Simulation summary

Crystal & Symmetry & System & Functional & Ionization energy [eV] \\
\hline
Mg$_{2}$Be$_{4}$P$_{3}$N(0 1 0) surface & Cm & film 3.5 angstroms in thickness & vdW-DF-cx & 5.34 \\